First-principles data

According to HSE, SrRuO3 (space group I4/mcm) (+0.5% biaxial strain in the (110) plane) has a D(E) averaged from about 0.2 eV below to about 0.2 eV above EF of 0.134 states/eV per atom, a spin polarization P close to the Fermi level of -99.99 %, a highest spin moment of any atom of 1.265 μB, an energy difference ΔE with respect to the unstrained lattice of -1.645 meV/atom and an average in-plane stress (tensile positive) of 1.674 GPa. Measurements on unstrained SrRuO3 (perovskite, Pnma) find an ordered moment of 1.4 μB (for Ru, neutron diffraction). According to HSE, Pt5Sn (space group P-1) has a D(E) averaged from about 0.4 eV below to about 0.4 eV above EF of 0.510 states/eV per atom. According to PET-OMat-S (machine-learned potential), KAuC2 (space group P42/mmc, no. 131) (biaxial ε∥ = +1.2%, (001) plane) has an energy difference ΔE with respect to the unstrained lattice of 4.468 meV/atom and an average in-plane stress (tensile positive) of 2.221 GPa. At the GGA-PBEsol level, Sr2MnPbTe4 (space group P2/m, no. 10) shows a formation energy from the elements of -0.86 eV per atom. At the r²SCAN level, In2NP (space group P3m1, no. 156) (biaxial ε∥ = -0.75%, (0001) plane) shows an energy difference ΔE with respect to the unstrained lattice of 1.167 meV/atom and an average in-plane stress (tensile positive) of -1.241 GPa. According to optB88-vdW, HfIrPtAu (space group Pmmm) has a formation energy from the elements of -0.74 eV per atom. According to PET-OMAD-S (machine-learned potential), PdNiGe (space group P4/nmm, no. 129) (biaxial ε∥ = +0.75%, (110) plane) has an energy difference ΔE with respect to the unstrained lattice of 1.396 meV/atom and an average in-plane stress (tensile positive) of 2.248 GPa. According to HSE, ScAlN2 (space group P3m1, no. 156) (under uniaxial strain of -2.25% in the [11-20] direction) has a calculated E_gap of 4.34 eV. According to GGA-PBEsol, In5PAs4 (space group I-4m2) (+2.4% biaxial strain in the (001) plane, other dimensions held) (remark: without LO-TO splitting) has an ω_max(Γ) of 281 cm-1. At the PET-OMAD-S (machine-learned potential) level, AgCuAu2 (space group Pmm2) shows a formation energy from the elements of -0.01 eV per atom. At the HSE level, Ta2SiC (space group P63/mmc, no. 194) shows a D(E) averaged from about 0.2 eV below to about 0.2 eV above EF of 0.271 states/eV per atom, a Hill shear modulus of 124.1 GPa, a Hill-averaged Young's modulus of 317.9 GPa, a C11 of 334.0 GPa, a C12 of 170.1 GPa and a C13 of 198.7 GPa. According to r²SCAN+D3(BJ)-ATM+SOC, Cd2Hg3Te5 (space group R3m, no. 160) (biaxial ε∥ = -3%, (0001) plane) has a volume per atom of 33.5 A^3/atom.